Calculated properties

| Compound | System | Method | Remark | Most stable charge state over the full E_F range of the a-In2O3 bandgap [e] |
|---|---|---|---|---|
| V_O near the a-HfO2/a-In2O3 interface | a-HfO2 side, 3.2 Å from interface 1, site with 3 Hf nearest neighbors | HSE06 | one site in one model; shallow levels aren't counted; the defect moves or rebonds away from this site; a nearby site is lower; a lower state of another sort isn't counted; a lower structure may be missing | 2 |